DFT results

Mo3 S8 Ta1 (Imm2), (010) plane strained biaxially by -2.25%; DFT-LDA; electronic density of states near the Fermi level (within about 0.4 eV) 0.284 states/eV per atom
SnSb2Te4, sheet, +6% uniaxial strain in its plane, at right angles to a shortest lattice vector, other dimensions held; DFT (PBEsol); E_strain 19.83 meV per atom; σ2D (uniaxial, tensile positive) 4.506 N/m
Ag2 Co1 Sn1 (Fm-3m); DFT (PBE); net magnetization 0.41 μB per atom
Ge1 Si1 Ti1 (Fdd2); DFT (PBE); mean atomic volume 15.1 Å3/atom
Ag6CrO5 (Cmcm); PBE+U; ΔEf -0.59 eV atom⁻¹
fcc copper; DFT (PBEsol); bulk elastic modulus 170 GPa [lab value: bulk modulus 139 GPa (single crystal, from elastic constants)]
Cr2 Mn1 Sb3 (P-3m1); DFT (PBE); net magnetization 1.35 μB per atom
Pb5 S2 Se2 Te1 (Amm2); DFT (PBE); ΔEf -0.51 eV atom⁻¹
Mo1 W1 (Cmmm); PET-OMat-S (machine-learned potential); ΔEf 0.00 eV atom⁻¹
Ir1 Mn3 (P63/mmc), under uniaxial strain of -0.75% in the [1-100] direction; DFT (PBE); calculated electronic band gap 0.00 eV [lab value: unstrained Ir1 Mn3 (L12 (AuCu3 type), Pm-3m): band gap 0 eV (metallic, no gap)]
Ir2 Si1 (P63/mmc), at 20 gigapascals; rSCAN; electronic density of states near the Fermi level (within about 0.2 eV) 0.429 states/eV per atom
Se (selenium) (Pm-3m); r2SCAN+D3(BJ); electronic density of states near the Fermi level (within about 0.2 eV) 0.463 states/eV per atom; mean Fermi velocity ⟨vF⟩ 16.58 10⁵ m/s
Mg3ZnO4 (Imm2), +1% uniaxial strain along [100]; rSCAN; effective mass of electrons 0.33 m_0
Cu3 La1 Pt2 (P6/mmm), +1.6% [1-100] uniaxial strain, lateral dimensions fixed; r2SCAN meta-GGA; average nearest-neighbour interatomic distance 2.684 Å; shortest bond length from Pt to its first coordination sphere 2.611 Å; largest Pt–ligand distance in the first coordination shell 2.620 Å
Hf3 O8 Zr1 (Cmmm), +1.8% shear, axes [001] and [100]; PBE0@PBE; calculated electronic band gap 6.40 eV
Cu1 F6 Mn1 Ni1 (P42nm); PBE+U; maximum spin magnetic moment on a single atom 4.600 μ_B